Within r2SCAN, a Ga atom (bonded to 4 O; 3.97 Å from the defect) (the lower in shift of 2 such) at interstitial H (charge -1; as H on metal; nearest metals Zn at 1.6 Å, In at 1.8 Å, Ga at 2.5 Å, Zn at 3.0 Å and In at 3.2 Å) in non-crystalline InGaZnO4 formed by cooling at 270 kelvin per picosecond (remark: not checked against measurements; a learned potential made the glass; usually not the lowest form at this charge; without the cell's charged background, about 0.2 eV higher per unit of positive charge; with the core hole its sign may differ) is found to have an initial-state Ga 1s binding-energy shift (relative to its element's mean in the defect-free film) of -0.28 eV and an initial-state Ga 1s binding-energy shift (relative to the same atom without the defect) of -0.08 eV.